Calculated properties

Calculations on η-MoC (P63/mmc) with r2SCAN yield a shear modulus G of 153 GPa and a Young modulus of 400 GPa.
Calculations on pyrochlore TlTaO3 with r2SCAN yield a shear modulus G of 88 GPa and a Young modulus of 221 GPa.
With r2SCAN+rVV10, we obtain for the barium gadolinium copper telluride BaGdCuTe3 (Cmcm) a shear modulus G of 20 GPa and a Young modulus of 52 GPa.
With PBE, we obtain for the nickel beryllium silicide NiBeSi (F-43m) a shear modulus G of 32 GPa and a Young modulus of 90 GPa.
With r2SCAN+rVV10, we obtain for CuMn2O5(OH) (Pmn21) a shear modulus G of 127 GPa and a Young modulus of 316 GPa.
With r2SCAN+rVV10, we obtain for zincblende CuH (no spin) a shear modulus G of 38 GPa and a Young modulus of 105 GPa.
Calculations on the Y-Ni-In compound Y2Ni2In (Immm) with r2SCAN yield a shear modulus G of 34 GPa and a Young modulus of 91 GPa.
Calculations on the Ni-V-Ga compound Ni2VGa (Fm-3m) with r2SCAN yield a shear modulus G of 47.5 GPa and a Young modulus of 132 GPa.